Simulation summary

Formula	Space group	System	Method	Remark	ΔE_sub [eV]
Ge3SSeTe	Cm	point defect Sb_Se, 1 in 4	LDA	doubtful: it includes the strain energy of another functional's geometry	1.01
Ti4AlGeC2	P-6m2	point defect Hg_Al, under -1.2% of biaxial strain in the (0001) plane (on the ordered crystal's own axes), 1 in 4	PET-OMat-S (machine-learned potential)	-	0.72
InAl5N6	Cm	B substituting for Al (site 4 of 5), 1 in 10	PET-OMat-S (machine-learned potential)	-	3.00
In2GaAl3N6	P31m	point defect Ge_In, 1 in 6	GGA-PBE	-	0.35
ScInSi2O7	C2	point defect Ga_Si, 1 in 6	GGA-PBEsol	-	5.65
B20 RhGe	P213	Sn substituting for Ge, 1 in 16	PET-MAD-S 1.6 (machine-learned potential)	-	0.23
LaPt2Zn	P6_3/mmc	point defect Al_Zn (site 1 of 3), 1 in 6	GGA-PBE	doubtful: it includes the strain energy of another functional's geometry	-0.62
Ge9Si	Cm	Ga substituting for Ge (site 3 of 9), 1 in 27	PBE+rVV10L	doubtful: it includes the strain energy of another functional's geometry	0.11